Calculated properties

Ti2CoRu2IrAl2 in R3m, (11-20) surface, no spin; r2SCAN; surface energy: 2.8 J/m2
chalcopyrite InGaP2(102) surface; r2SCAN+rVV10; surface energy: 0.9 J/m2
Cs2Te2S in Pnma, (111) surface; r2SCAN+rVV10; surface energy: 0.3 J/m2
HgSnS(10-2) surface in P21/m, no. 11; r2SCAN+rVV10; surface energy: 0.3 J/m2
Cs2RbGaOS2 in P21/c, (100) surface; r2SCAN; surface energy: 0.3 J/m2
Al3AsS6(10-11) surface in P63, no. 173; r2SCAN (remark: perhaps lowered by a distortion); surface energy: 0.5 J/m2
BePO2N(10-1) surface in P21, no. 4; r2SCAN; surface energy: 0.6 J/m2
In4Se3S2(100) surface in C2/m, no. 12; r2SCAN+rVV10; surface energy: 0.3 J/m2
Ni8Pt(011) surface in Immm, no. 71; r2SCAN; surface energy: 1.9 J/m2
ZnBeSeS in R3m, (11-20) surface; r2SCAN+rVV10; surface energy: 0.7 J/m2
TlHg3Cd3SnAs3Se12 in R3, (02-21) surface; r2SCAN+rVV10; surface energy: 0.4 J/m2
NbFeRuAl(100) surface in P4/nmm, no. 129, non-spin-polarized; r2SCAN; surface energy: 2.9 J/m2